First-principles data

Calculations on CaHg₂ZnS₄ [No. 156] with PET-OMAD-S (machine-learned potential) yield an enthalpy of formation of -0.7 eV/atom.
With r2SCAN, we obtain for CsK₃RbF₅ [No. 8] an enthalpy of formation of -2.9 eV/atom.
Calculations on Fr₂Ag₂TiTe₄ [No. 21] with PET-MAD-S 1.6+D3(BJ) (machine-learned potential) yield an enthalpy of formation of -0.8 eV/atom.
With PET-OMat-S (machine-learned potential), we obtain for YTi₂InC [No. 123] an enthalpy of formation of -0.5 eV/atom.
Calculations on La₃Y₃Zn₃Mg₂Al [No. 44] with HSE06 yield an enthalpy of formation of -0.3 eV/atom.
With PBEsol, we obtain for HfCuAl [No. 129] an enthalpy of formation of -0.3 eV/atom.
Calculations on TlLaF4 [P4/mmm] with TM yield an enthalpy of formation of -3.4 eV/atom.
With MS-B86bl, we obtain for Y6Al2O [Fm-3m] an enthalpy of formation of -0.8 eV/atom.